At the r2SCAN on HSE06 geometries level, the N(P)-S(P) associate in cubic gallium phosphide (charge 0, spin 1/2, about Cs symmetry, nucleus: P with 4 Ga at 2.35 to 2.43 Å, 2.43 Å from the atom with the most spin, mean of 2 alike) (remark: this charge is never the stable one; the isotropic part lacks core polarization) shows an isotropic ³¹P hyperfine coupling a of 102 MHz and an axial ³¹P hyperfine coupling b (A∥ = a + 2b) of 10.8 MHz.